First-principles data

[r²SCAN] Lu2Si2O7 (C2/m), +3.38% shear strain between [001] and [010]: CBM effective mass = 0.48 m₀
[HSE06+D3] C5H5FAtN (P21/m) (remark: doubtful): CBM effective mass = 2.17 m₀
[r2SCAN+D3(BJ)] C₈H₆N₂O₂S₄ (P1̄), at 1.5 gigapascals: CBM effective mass = 0.80 m₀
[r²SCAN] Bi3NbO7 (C2221), +1.6% biaxial strain in the (010) plane: CBM effective mass = 0.65 m₀